Computed values

DFT (r2SCAN) run on vanadium sulfide (V₃S₄) [P6₃/m], Br incorporated on the S sublattice (4-fold site), substituted fraction x = 1/16 finished: energy of substitution = 0.8 eV